Computed values

| compound | symmetry | theory | result |
|---|---|---|---|
| AgPS | Pnma | HSE06 hybrid DFT | computed lowest direct bandgap 1.05 eV |
| Ba16AgHf3O24 | P-1 | r2SCAN0 | ρ_calc 6.77 g/cm^3; formation energy ΔE_cp relative to the most competing phases 74 meV/atom |